the pre-reaction complex of the gas-phase protolysis IrCl3 + HCOOH → Ir(HCOO)Cl2 + HCl (triplet state) was studied in r2SCAN-D4//ωB97X-D3(BJ) (remark: not checked against measurements; strong spin-orbit coupling is left out), where its H(298 K) − ΣH(free reactants, 298 K) equals -113.6 kJ/mol.
the reactant complex of the gas-phase abstraction Zr(N(CH3)2)4 + H → Zr(CH3NCH2)(N(CH3)2)3 + H2 (doublet) was studied in PW6B95-D3(BJ)//ωB97X-D3(BJ) (remark: not checked against measurements), where its H(298 K) − ΣH(free reactants, 298 K) equals -45.7 kJ/mol.